Simulation summary

Task: estimate the strained cells' stresses (r²SCAN+rVV10) result for Mg2HgZn2Se5 [C2] (temperature: 900, bands: hse06, carriers: electrons, doping: 19).
Answer: longitudinal modulus, as AMSET was given it 84 GPa

Q: What does strained cells' stresses (r²SCAN+rVV10) give for KAlSb₄ [Pnma] (temperature: 600, bands: hse06, carriers: electrons, doping: 19)?
A: The longitudinal modulus, as AMSET was given it is 50 GPa.

Q: What does strained cells' stresses (r²SCAN+rVV10) give for ZnPdF6 [R-3]?
A: The longitudinal modulus, as AMSET was given it is 94 GPa.

Q: What does strained cells' stresses (r²SCAN) give for Be₂SnSiAs₄ [I-4]?
A: The longitudinal modulus, as AMSET was given it is 146 GPa.

Q: What does strained cells' stresses (r²SCAN) give for Cd2Sn2SbP3 [C2]?
A: The longitudinal modulus, as AMSET was given it is 95 GPa.

Task: estimate the strained cells' stresses (r²SCAN) result for Bi3GaS6 [Cmc21].
Answer: longitudinal modulus, as AMSET was given it 73 GPa

Task: estimate the strained cells' stresses (r²SCAN) result for Zn2Ge3O8 [P4332].
Answer: longitudinal modulus, as AMSET was given it 251 GPa

Task: estimate the strained cells' stresses (r²SCAN+rVV10) result for La₃CuSiSe₇ [P6₃].
Answer: longitudinal modulus, as AMSET was given it 101 GPa

Q: What does strained cells' stresses (r²SCAN+rVV10) give for Tl₂SiSe₃ [P-1]?
A: The longitudinal modulus, as AMSET was given it is 33 GPa.

Task: estimate the strained cells' stresses (r²SCAN) result for Ge3P4 [I-42m] (temperature: 600, bands: hse06, carriers: electrons, doping: 19).
Answer: longitudinal modulus, as AMSET was given it 118 GPa

Q: What does strained cells' stresses (r²SCAN) give for MgGe₂O₃ [Pnma]?
A: The longitudinal modulus, as AMSET was given it is 101 GPa.

Task: estimate the strained cells' stresses (r²SCAN) result for Na₃InO₃ [P-1].
Answer: longitudinal modulus, as AMSET was given it 74 GPa